Simulation summary

crystal & system & method & remark & interatomic distance between bonded F and N atoms [Å] & vertical position with respect to the top non-H surface atom prior to adsorption [Å] \\
\hline
clean In$_{0.5}$Ga$_{0.5}$As(110) & F atom (in F2N; bonded to N; one of 2 alike) of reacted NF3 (split into F2N (on As) and F (on Ga and In)), coverage 0.69 per nm² & r2SCAN+rVV10 & the alloy is an ordered stand-in; other products may be lower & 1.41 & 3.0 \\